Relaxed structures from a DFT study of these cases:
- MoO2Cl2 adsorbed on a full inhibitor layer of (dimethylamino)trimethylsilane (bound by SiMe3(NMe2) → SiC5H14N* + ½ H2; 1.9 per nm²) on bare cubic TaN(100), distorted
- the reaction MoO2Cl2 → MoO2Cl* + Cl* at a full inhibitor layer of (dimethylamino)trimethylsilane (bound by SiMe3(NMe2) → SiC5H14N* + ½ H2; 1.9 per nm²) on bare cubic TaN(100), distorted
- MoO2Cl2 adsorbed on a full inhibitor layer of (dimethylamino)trimethylsilane (bound by SiMe3(NMe2) → SiC5H14N* + ½ H2; 1.9 per nm²), less one molecule per cell, on bare cubic TaN(100), distorted

They can include metastable forms and reference structures, such as a clean host or a free molecule. Learned potentials proposed many of the starting structures, and made any amorphous part.

A slab (C10Cl2H28MoN50O2Si2Ta48), relaxed in r2SCAN+rVV10 with the first 32 atoms held:
143
Lattice="12.4087 0 0 0 12.4087 0 0 0 22.5" pbc="T T F"
N 0 0 6
N 3.102 0 6
N 6.204 0 6
N 9.306 0 6
Ta 1.551 1.551 6
Ta 4.653 1.551 6
Ta 7.755 1.551 6
Ta 10.858 1.551 6
N 0 3.102 6
N 3.102 3.102 6
N 6.204 3.102 6
N 9.306 3.102 6
Ta 1.551 4.653 6
Ta 4.653 4.653 6
Ta 7.755 4.653 6
Ta 10.858 4.653 6
N 0 6.204 6
N 3.102 6.204 6
N 6.204 6.204 6
N 9.306 6.204 6
Ta 1.551 7.755 6
Ta 4.653 7.755 6
Ta 7.755 7.755 6
Ta 10.858 7.755 6
N 0 9.306 6
N 3.102 9.306 6
N 6.204 9.306 6
N 9.306 9.306 6
Ta 1.551 10.858 6
Ta 4.653 10.858 6
Ta 7.755 10.858 6
Ta 10.858 10.858 6
N 4.636 1.344 8.061
N 10.821 1.376 8.135
N 1.599 1.737 8.118
N 7.778 1.719 8.087
Ta 3.324 3.118 8.107
Ta 9.464 3.116 8.14
N 1.586 4.484 8.085
N 10.886 4.83 8.077
Ta 6.415 6.168 8.062
Ta 9.139 6.212 8.113
N 4.693 7.565 8.133
N 10.866 7.585 8.113
N 1.557 7.943 8.055
Ta 3.292 9.288 8.15
N 1.559 10.653 8.106
N 7.752 10.673 8.065
N 4.629 11.037 8.097
N 10.833 11.019 8.101
Ta 2.902 12.381 8.119
Ta 0.109 0.004 8.204
Ta 6.049 3.1 8.176
Ta 12.304 3.084 8.212
N 7.784 4.476 8.172
N 4.682 4.829 8.212
Ta 0.16 6.243 8.239
Ta 2.957 6.227 8.181
N 7.75 7.904 8.156
Ta 6.049 9.325 8.224
Ta 9.451 9.299 8.151
Ta 9.129 12.385 8.156
Ta 12.273 9.27 8.296
Ta 6.335 12.359 8.282
Ta 4.695 1.642 10.139
Ta 1.432 1.51 10.211
Ta 7.738 1.46 10.177
Ta 10.95 1.562 10.229
Ta 10.936 4.539 10.167
Ta 1.466 4.625 10.18
Ta 10.936 10.815 10.209
Ta 1.442 10.949 10.199
N 3.081 0.031 10.344
N 3.084 3.089 10.304
N 6.331 6.2 10.256
N 9.327 6.184 10.281
Ta 4.692 7.719 10.279
N 3.119 9.333 10.347
Ta 4.743 10.889 10.319
N 9.346 0.006 10.409
N 6.229 3.118 10.421
N 9.313 3.072 10.437
N 3.042 6.158 10.397
Ta 11.023 7.732 10.364
Ta 1.557 7.756 10.38
N 9.323 9.291 10.401
Ta 7.679 10.948 10.408
Ta 4.682 4.779 10.509
N 12.388 6.128 10.531
Ta 7.775 7.856 10.545
N 6.22 9.301 10.454
N 6.135 0.1 10.55
Ta 7.782 4.579 10.566
N 0.074 9.355 10.615
N 0.034 3.074 10.721
N 12.353 12.405 10.723
O 7.511 7.613 12.334
O 7.597 4.853 12.37
Mo 5.993 6.131 12.401
C 1.698 7.818 12.576
C 7.679 11.045 12.626
H 3.995 8.945 12.663
N 4.706 10.947 12.673
H 5.139 1.542 12.762
H 0.265 4.656 12.786
H 10.387 5.54 12.81
N 11.099 7.55 12.751
H 2.591 10.998 12.821
H 3.361 0.18 12.892
Cl 4.331 4.367 12.881
H 2.603 7.312 12.94
H 1.793 8.875 12.852
H 9.699 9.14 12.866
H 6.875 1.708 12.956
H 9.133 6.767 13.045
H 5.734 9.118 13.008
H 7.821 10.029 13.017
H 8.544 11.633 12.963
H 11.398 9.624 13.096
C 4.748 9.547 13.173
C 3.461 11.55 13.201
C 10.162 6.507 13.266
C 10.65 8.856 13.311
C 5.991 1.201 13.361
Si 6.188 11.741 13.441
Si 0.316 7.097 13.519
C 0.499 5.241 13.677
H 1.549 5.052 13.928
H 4.523 9.503 14.24
H 3.436 11.486 14.294
H 5.829 1.617 14.359
H 10.267 6.401 14.353
H 10.514 8.796 14.394
H 12.3 4.839 14.491
Cl 5.426 6.85 14.556
C 0.288 7.737 15.282
H 0.328 8.827 15.34
C 6.155 11.305 15.264
H 6.358 10.249 15.449
H 6.954 11.88 15.742
H 1.194 7.356 15.762
H 5.226 11.574 15.775
H 11.847 7.394 15.876

A slab (C10H28N50Si2Ta48), relaxed in r2SCAN+rVV10 with the first 32 atoms held:
138
Lattice="12.4087 0 0 0 12.4087 0 0 0 22.5" pbc="T T F"
N 0 0 6
N 3.102 0 6
N 6.204 0 6
N 9.306 0 6
Ta 1.551 1.551 6
Ta 4.653 1.551 6
Ta 7.755 1.551 6
Ta 10.858 1.551 6
N 0 3.102 6
N 3.102 3.102 6
N 6.204 3.102 6
N 9.306 3.102 6
Ta 1.551 4.653 6
Ta 4.653 4.653 6
Ta 7.755 4.653 6
Ta 10.858 4.653 6
N 0 6.204 6
N 3.102 6.204 6
N 6.204 6.204 6
N 9.306 6.204 6
Ta 1.551 7.755 6
Ta 4.653 7.755 6
Ta 7.755 7.755 6
Ta 10.858 7.755 6
N 0 9.306 6
N 3.102 9.306 6
N 6.204 9.306 6
N 9.306 9.306 6
Ta 1.551 10.858 6
Ta 4.653 10.858 6
Ta 7.755 10.858 6
Ta 10.858 10.858 6
N 4.653 1.35 8.087
N 10.831 1.365 8.147
N 1.594 1.734 8.134
N 7.769 1.716 8.114
Ta 3.302 3.094 8.139
Ta 9.475 3.092 8.122
N 1.585 4.475 8.103
N 4.591 4.835 8.119
N 10.853 4.827 8.107
Ta 9.139 6.199 8.109
N 4.607 7.581 8.092
N 10.83 7.585 8.104
N 7.759 7.922 8.118
N 1.537 7.958 8.063
Ta 9.449 9.322 8.147
N 1.545 10.67 8.1
N 7.738 10.674 8.08
N 4.636 11.041 8.098
N 10.853 11.036 8.097
Ta 2.922 12.397 8.125
Ta 9.133 12.379 8.133
Ta 0.124 0.014 8.218
Ta 6.076 3.106 8.213
Ta 12.313 3.087 8.229
N 7.777 4.465 8.161
Ta 2.885 6.238 8.156
Ta 6.283 6.185 8.211
Ta 3.272 9.313 8.161
Ta 0.136 6.241 8.252
Ta 6.051 9.331 8.251
Ta 12.265 9.273 8.289
Ta 6.335 12.361 8.294
Ta 7.677 1.48 10.2
Ta 1.428 1.566 10.236
Ta 4.699 1.632 10.179
Ta 10.955 1.599 10.238
Ta 10.933 4.539 10.196
Ta 1.452 4.622 10.2
Ta 4.759 4.727 10.233
Ta 7.622 7.603 10.218
Ta 4.768 7.67 10.201
Ta 10.935 10.823 10.191
Ta 1.454 10.98 10.193
Ta 7.61 4.733 10.257
N 9.291 6.176 10.339
Ta 10.953 7.84 10.322
N 3.114 9.294 10.335
N 9.294 9.296 10.339
Ta 4.75 10.81 10.318
N 3.072 0.035 10.362
N 9.333 0.026 10.368
N 3.115 3.122 10.388
N 9.302 3.091 10.372
N 3.097 6.168 10.389
Ta 1.493 7.718 10.384
Ta 7.68 10.94 10.399
N 12.329 6.155 10.533
N 6.27 9.252 10.511
N 6.101 0.061 10.582
N 6.236 3.104 10.61
N 0.096 9.365 10.564
N 12.365 0.018 10.707
N 0.021 3.1 10.782
N 6.182 6.192 10.944
C 1.488 7.619 12.626
H 4.035 8.621 12.562
H 10.224 10.027 12.553
C 7.675 11.019 12.642
N 10.908 8.021 12.697
N 4.697 10.632 12.696
H 4.92 1.23 12.843
H 11.175 5.014 12.842
H 8.798 8.061 12.798
H 2.585 10.574 12.779
H 9.5 6.444 12.919
H 5.777 8.814 12.92
H 11.969 9.849 12.929
H 3.274 12.195 12.93
H 2.249 6.896 12.954
H 1.809 8.591 13.02
H 7.979 10.039 13.033
H 8.45 11.726 12.975
C 4.78 9.208 13.112
C 10.973 9.446 13.109
H 6.604 1.532 13.229
C 9.629 7.481 13.216
C 3.41 11.154 13.211
H 0.415 4.723 13.353
C 5.733 0.937 13.518
Si 12.34 7.163 13.483
Si 6.117 11.505 13.481
C 11.939 5.33 13.561
H 4.549 9.099 14.176
H 10.728 9.559 14.17
H 9.579 7.563 14.308
H 3.351 11.053 14.302
H 5.437 1.25 14.523
H 11.574 5.057 14.555
C 12.37 7.743 15.274
C 6.126 10.966 15.285
H 0.286 8.78 15.379
H 6.441 9.93 15.417
H 0.693 7.123 15.801
H 11.417 7.626 15.798
H 5.17 11.103 15.798
H 6.859 11.592 15.805

A slab (C10H28N50Si2Ta48), relaxed in r2SCAN+rVV10 with the first 32 atoms held:
138
Lattice="12.4087 0 0 0 12.4087 0 0 0 22.5" pbc="T T F"
N 0 0 6
N 3.102 0 6
N 6.204 0 6
N 9.306 0 6
Ta 1.551 1.551 6
Ta 4.653 1.551 6
Ta 7.755 1.551 6
Ta 10.858 1.551 6
N 0 3.102 6
N 3.102 3.102 6
N 6.204 3.102 6
N 9.306 3.102 6
Ta 1.551 4.653 6
Ta 4.653 4.653 6
Ta 7.755 4.653 6
Ta 10.858 4.653 6
N 0 6.204 6
N 3.102 6.204 6
N 6.204 6.204 6
N 9.306 6.204 6
Ta 1.551 7.755 6
Ta 4.653 7.755 6
Ta 7.755 7.755 6
Ta 10.858 7.755 6
N 0 9.306 6
N 3.102 9.306 6
N 6.204 9.306 6
N 9.306 9.306 6
Ta 1.551 10.858 6
Ta 4.653 10.858 6
Ta 7.755 10.858 6
Ta 10.858 10.858 6
N 4.648 1.342 8.083
N 1.616 1.721 8.118
N 7.778 1.702 8.113
Ta 3.303 3.091 8.147
Ta 9.47 3.097 8.115
N 1.593 4.491 8.1
N 4.589 4.836 8.115
N 10.854 4.826 8.112
Ta 9.14 6.195 8.104
N 4.598 7.581 8.089
N 10.812 7.601 8.126
N 7.76 7.92 8.122
N 1.545 7.968 8.06
N 1.533 10.661 8.088
N 7.722 10.676 8.085
N 4.649 11.046 8.094
N 10.881 11.03 8.104
Ta 2.919 12.379 8.14
Ta 9.156 12.363 8.129
Ta 0.145 0.014 8.207
N 10.835 1.368 8.155
Ta 6.07 3.097 8.214
Ta 12.332 3.084 8.217
N 7.767 4.462 8.156
Ta 2.871 6.247 8.159
Ta 6.281 6.186 8.214
Ta 0.135 6.25 8.222
Ta 3.275 9.323 8.166
Ta 6.044 9.327 8.244
Ta 9.432 9.344 8.152
Ta 12.276 9.267 8.313
Ta 6.342 12.358 8.301
Ta 7.683 1.47 10.198
Ta 1.418 1.632 10.234
Ta 4.694 1.639 10.179
Ta 1.431 4.538 10.218
Ta 10.966 4.51 10.206
Ta 4.76 4.738 10.23
Ta 7.615 4.741 10.249
Ta 7.624 7.611 10.221
Ta 4.773 7.664 10.198
Ta 10.909 10.782 10.196
Ta 1.462 10.942 10.181
Ta 10.98 1.642 10.253
N 9.29 6.181 10.324
Ta 10.961 7.81 10.336
Ta 4.747 10.814 10.315
N 3.059 0.036 10.358
N 9.342 0.027 10.354
N 3.123 3.128 10.419
N 9.304 3.092 10.367
N 3.088 6.174 10.358
Ta 1.483 7.77 10.388
N 3.117 9.289 10.352
N 9.29 9.286 10.352
Ta 7.669 10.959 10.412
N 12.368 6.14 10.487
N 6.27 9.261 10.504
N 12.369 0.016 10.611
N 6.086 0.07 10.572
N 6.244 3.106 10.595
N 0.06 9.374 10.629
N 6.185 6.195 10.939
N 12.407 3.103 10.959
H 4.216 8.568 12.547
H 9.897 5.735 12.579
C 1.493 7.594 12.621
N 10.908 7.593 12.733
N 4.701 10.629 12.69
C 7.633 11.109 12.653
H 4.726 1.209 12.765
H 2.605 10.402 12.758
H 11.648 5.604 12.903
H 1.667 6.54 12.884
H 8.815 7.885 12.856
H 5.92 8.905 12.94
H 12.193 10.642 12.902
H 3.161 12.078 12.906
H 2.353 8.134 13.035
H 9.775 9.363 12.973
H 8.416 11.812 12.975
H 6.392 1.649 13.124
C 10.74 6.167 13.125
C 4.893 9.221 13.113
H 7.915 10.139 13.077
C 3.374 11.051 13.192
C 9.736 8.318 13.266
C 5.568 1.003 13.44
Si 6.061 11.596 13.465
Si 0.033 8.193 13.554
C 12.296 10.044 13.809
H 10.529 6.085 14.195
H 4.645 9.094 14.172
H 0.789 10.388 14.324
H 3.315 10.953 14.283
H 5.253 1.331 14.434
H 9.683 8.243 14.36
H 11.455 10.277 14.468
H 0.205 6.432 15.344
C 0.012 7.505 15.307
C 6.071 11.121 15.287
H 6.421 10.102 15.459
H 5.106 11.244 15.786
H 6.776 11.79 15.791
H 11.496 7.707 15.854
H 0.821 7.995 15.857
